Within PET-OMat-S (machine-learned potential), Cu2Co2PtNi intermetallic [#123] is found to have a bulk modulus of 179 GPa.
Within vdW-DF2, CsRbAg2S2 [P4mm] is found to have a bulk modulus of 23 GPa.